First-principles data

[PBEsol] magnesium chloride, ultrathin sheet (remark: without LO-TO splitting): highest-frequency Γ mode without LO–TO splitting = 396 1/cm
[MACE-MPA-0 (machine-learned potential)] KPbCoH6 [Cm] (remark: without LO-TO splitting): highest-frequency Γ mode without LO–TO splitting = 1776 1/cm
[PET-MAD-S 1.6 (machine-learned potential)] Hf2ZrN [Cmmm] (remark: without LO-TO splitting): highest-frequency Γ mode without LO–TO splitting = 574 1/cm
[r2SCAN] CsCuSe [Cmcm] (remark: without LO-TO splitting): highest-frequency Γ mode without LO–TO splitting = 331 1/cm
[PBEsol] NbRhAl5 [P4/mmm] (remark: without LO-TO splitting): highest-frequency Γ mode without LO–TO splitting = 368 1/cm
[PET-OMat-S (machine-learned potential)] CoV3Ge2 [P3m1] (remark: without LO-TO splitting): highest-frequency Γ mode without LO–TO splitting = 315 1/cm
[SevenNet-0 (machine-learned potential)] CaCoPtSi2 [I-4m2] (remark: without LO-TO splitting): highest-frequency Γ mode without LO–TO splitting = 353 1/cm
[rev-vdW-DF2] MgCdGe2O4 [Pmm2] (remark: without LO-TO splitting): highest-frequency Γ mode without LO–TO splitting = 647 1/cm
[MACE-MPA-0 (machine-learned potential)] GaB4NP4 [R3m] (remark: without LO-TO splitting): highest-frequency Γ mode without LO–TO splitting = 802 1/cm
[r2SCAN] C4H7I2NS2 [Cc], uniaxial strain ε = +2.4% along [010] (remark: without LO-TO splitting): highest-frequency Γ mode without LO–TO splitting = 3155 1/cm
[PET-MAD-S 1.6 (machine-learned potential)] CuGa2PSe2 [I-4m2] (remark: without LO-TO splitting): highest-frequency Γ mode without LO–TO splitting = 354 1/cm
[MACE-MPA-0+D3(BJ) (machine-learned potential)] C6H6N2O2Te [P-1] (remark: without LO-TO splitting): highest-frequency Γ mode without LO–TO splitting = 3347 1/cm
[SOGGA] MgCdO2 [P4/nmm] (remark: without LO-TO splitting): highest-frequency Γ mode without LO–TO splitting = 555 1/cm
[LDA] delta-titanium hydride [Fm-3m], uniaxial strain ε = -1% along [110] (remark: doubtful: the cells may differ in a second way, such as a distortion that only some of them made, so their differences needn't come from the stated change; without LO-TO splitting): highest-frequency Γ mode without LO–TO splitting = 1372 1/cm
[PET-OMat-S (machine-learned potential)] Nb2Ru2GeSi [Pmc21] (remark: without LO-TO splitting): highest-frequency Γ mode without LO–TO splitting = 401 1/cm
[PET-OMat-S (machine-learned potential)] Sr2CoSbO6 [I4/m] (remark: not the ground state; without LO-TO splitting): highest-frequency Γ mode without LO–TO splitting = 727 1/cm
[LDA] ZrSn3Se8 [P-3m1] (remark: without LO-TO splitting): highest-frequency Γ mode without LO–TO splitting = 245 1/cm
[PBEsol] Pt3Au [Pm-3m] (remark: without LO-TO splitting): highest-frequency Γ mode without LO–TO splitting = 186 1/cm
[PET-OMat-S (machine-learned potential)] CaAuHg3 [I4mm] (remark: without LO-TO splitting): highest-frequency Γ mode without LO–TO splitting = 147 1/cm
[SevenNet-0+D3(BJ) (machine-learned potential)] C2H9N4O4As [Cc] (remark: without LO-TO splitting): highest-frequency Γ mode without LO–TO splitting = 3391 1/cm
[PET-OMat-S (machine-learned potential)] Zr4P [Pm-3m] (remark: without LO-TO splitting): highest-frequency Γ mode without LO–TO splitting = 489 1/cm
[HSE06] La2PtNi3 [R-3m] (remark: without LO-TO splitting): highest-frequency Γ mode without LO–TO splitting = 218 1/cm
[PBEsol] Ni2AuAl4 [R-3m] (remark: without LO-TO splitting): highest-frequency Γ mode without LO–TO splitting = 334 1/cm
[r2SCAN] Pb3ZnSTe3 [R3m] (remark: without LO-TO splitting): highest-frequency Γ mode without LO–TO splitting = 308 1/cm
[PBEsol] Nb3InN [Cmcm] (remark: without LO-TO splitting): highest-frequency Γ mode without LO–TO splitting = 591 1/cm
[PBEsol] Ru5Co3 [Im-3m] (remark: doubtful; without LO-TO splitting): highest-frequency Γ mode without LO–TO splitting = 258 1/cm
[SevenNet-0 (machine-learned potential)] InRuO3 [Pnma] (remark: without LO-TO splitting): highest-frequency Γ mode without LO–TO splitting = 479 1/cm
[PET-MAD-S 1.6 (machine-learned potential)] Zr3Au2In [P4/mmm] (remark: without LO-TO splitting): highest-frequency Γ mode without LO–TO splitting = 184 1/cm
[PBEsol] Cs2LiNF6 [Fm-3m], pressure: 6 GPa (remark: without LO-TO splitting): highest-frequency Γ mode without LO–TO splitting = 469 1/cm
[SevenNet-0 (machine-learned potential)] NiZn7 [Fm-3m] (remark: without LO-TO splitting): highest-frequency Γ mode without LO–TO splitting = 204 1/cm
[PET-OMat-S (machine-learned potential)] Nb4Co3Ni3Cu2 [Pm] (remark: without LO-TO splitting): highest-frequency Γ mode without LO–TO splitting = 363 1/cm
[PET-OMat-S (machine-learned potential)] Ru7RhNi2 [P3m1] (remark: without LO-TO splitting): highest-frequency Γ mode without LO–TO splitting = 264 1/cm